Calculated properties

[DFT (r2SCAN)] Ru (P63/mmc), substitutional Ti-S pair (both on Ru sites), supercell size 96 sites, actual separation 2.62 Å, lattice-site separation 2.65 Å, 1 shared neighboring host atom: shortest S-Ru interatomic distance = 2.35 angstrom, off-center displacement of S = 0.51 angstrom